Simulation summary

compound; symmetry; system; lab value; theory; calculated band gap [eV]
KFe₂BiAs; I4mm; +2.25% equibiaxial strain in (100); -; PBEsol; 0.00
4H-zinc sulfide; -; -2.25% (0001) biaxial strain, out-of-plane dimension fixed; unstrained ZnS (4H, P63mc): band gap 3.85 eV; HSE06; 3.35
ordered Hf₀.₅Ti₀.₅O₂; P4̄m2; -; Hf0.5Ti0.5O2 (orthorhombic, Pbcn): optical gap 3.42 eV (film, annealed, indirect allowed transition, XPS Hf:Ti 0.38:0.62, optical absorption); LDA; 2.33
ordered Si₀.₅Ge₀.₂₅Sn₀.₂₅; P3m1; -; -; r2SCANh; 0.00
NbVN₂; P3m1; -; -; vdW-DF-cx; 0.00
ordered Sc₀.₅Al₀.₅N; P3m1; -; -; GW (G₀W₀@PBEsol); 4.28
ordered ZrAs₁.₂₅P₀.₇₅; Pm; -; -; LDA; 0.00
Ag2S; Pn-3m; -; Ag2S (α, P21/c): band gap 0.9 eV (bulk, approximate value); HSE06@PBE; 2.77
Hf₂Zr₃TaN₆; P3m1; -1.5% equibiaxial strain in (0001); -; PBE; 0.00
HfFe₂C; Fm3̄m; -; -; PBE; 0.00
LaY₃O₆; R3; +2.4% equibiaxial strain in (0001); -; HSE06@PBE; 5.65
Nb₂WMoSe₈; Pmm2; -; -; r2SCAN+D3(BJ); 0.00
Cu₃TaAs₂I₂; Cmm2; -; -; HSE06; 1.08
ordered In₀.₅Al₀.₅N; I4̄2d; +1.2% equibiaxial strain in (001); In0.5Al0.5N (alloy, wurtzite, P63mc): optical gap 2.56 eV (film, sputtered on sapphire, degenerate n-type 10^20-10^21 cm-3, Burstein-Moss shifted); HSE06@PBE; 2.39
zirconium germanate; Cmmm; -; -; SCAN; 1.89
ordered ZrS₁.₅Se₀.₅; P3m1; -; -; r²SCAN; 0.80